DFT results

[r²SCANh] Ag32Pt(SO4)8Te7 [R3]: calculated bandgap = 1.87 eV
[r²SCAN] In3Ga5O12 [Ia-3d]: calculated bandgap = 2.40 eV
[r²SCAN+rVV10] arsenic dioxide [Pnma, orthorhombic]: crystallographic density D_x = 4.42 g/cc, signed distance to the hull of all other phases (positive above) = -6 meV atom⁻¹, cohesive energy per atom = 4.20 eV/atom
[r²SCAN+rVV10] Ga2WN4 [I-4]: calculated minimum direct energy gap = 1.96 eV
[r²SCAN] Nb₃O₄N₂ [P4₂/n, tetragonal], (100) surface plane: ionization energy = 5.03 eV
[r²SCAN, harmonic] Zr₃Pt [Pm3̄n, cubic]: lowest Γ-point optical phonon frequency (r2SCAN, negative if imaginary) = 93 cm^-1, largest vibrational wavenumber at the Brillouin-zone centre (r2SCAN, LO shift omitted) = 239 cm^-1, lowest wavenumber of the cell-doubling phonons calculated with r2SCAN (negative if imaginary) = 38 cm^-1, phonon ω_min (r2SCAN, negative if imaginary, else 0) = 0 cm^-1, maximum phonon frequency (r2SCAN) = 239 cm^-1, r2SCAN phonon frequency averaged over all modes = 124 cm^-1
[r²SCAN] Hf₂PtN [Cmcm, orthorhombic], (001) surface plane: vacuum work function = 3.86 eV
[r²SCAN+rVV10] ordered Ba₀.₇₅Sr₀.₂₅Ag₂SiS₄ [P4̄2m, tetragonal], (103) surface plane: γ_surf = 0.70 J m-2